DFT results

| formula | system | method | remark | log₁₀ of the forward reaction rate (s⁻¹) including zero-point energy at 125 °C | log₁₀ of the forward reaction rate (s⁻¹) including zero-point energy at 400 °C |
|---|---|---|---|---|---|
| regular Si-O bond near the interface of HfO2/nitrided SiO2 on Si(001) | 1.4 Å into the amorphous SiO2 from interface 2, the first interface of SiO2 with HfO2, total charge 0, reaction: among the atoms of Si-O + a free H atom, a step that breaks Hf-O and Hf-O and forms Hf-O, Hf-O, Hf-O and O-H | r2SCAN + transition-state theory with a kT/h prefactor | one path at one site in one model; a more direct path may be much lower; the path may cross electronic states; may include a change elsewhere in the stack; not checked against measurements | -2.6 | 4.0 |
| SiO2/Si(001) (model 3) | Si dangling bond (backed by three Si, a centre of the Pb family) near the interface, 0.9 Å into the Si from interface 1, total charge 0, reaction: Si-H + HF → Si-F + H2 | r2SCAN+rVV10 + transition-state theory with a kT/h prefactor | one path at one site in one model; not checked against measurements | -4.8 | 2.7 |
| silicon dangling bond back-bonded to three carbon atoms near the interface of SiO2 with the (1-100) face of 4H-SiC | 0.2 Å into the 4H-SiC from interface 1, total charge 0, reaction: Si• + HF → Si-F + H | HISS + transition-state theory with a kT/h prefactor | one path at one site in one model; the released atom ends up bonded, not free; a higher saddle may be missing; not checked against measurements | 0.5 | 5.8 |
| Si₂Ge-back-bonded Ge dangling bond near the interface of SiO2 with strain-free Si0.5Ge0.5(001) | 0.5 Å into the Si0.5Ge0.5 from interface 2, total charge 0, reaction: Ge-H + HCl → Ge-Cl + H2 | HISS + transition-state theory with a kT/h prefactor | one path at one site in one model; the start differs between HSE06 and r2SCAN; not checked against measurements | -5.9 | 2.0 |
| regular oxygen atom near the interface of HfO2 on silicon(001) | 0.0 Å into the Si from interface 1, the upper (001) face of Si against HfO2, total charge +1, reaction: H in a bond of the channel → H on the interface's O | r2SCAN + transition-state theory with a kT/h prefactor | one path at one site in one model; an end point may not be fully relaxed; not checked against measurements | -7.7 | 1.0 |